r2SCAN meta-GGA run on ScIr₄Al₃ in P4/mmm, #123 finished: occupation n_3d per Sc atom = 2.0, DOS-weighted average of E − E_F over occupied Sc 3d states = -3.84 eV, occupation n_5d per Ir atom = 8.1, DOS-weighted average of E − E_F over occupied Ir 5d states = -3.88 eV, occupation n_3p per Al atom = 2.2, DOS-weighted average of E − E_F over occupied Al 3p states = -5.16 eV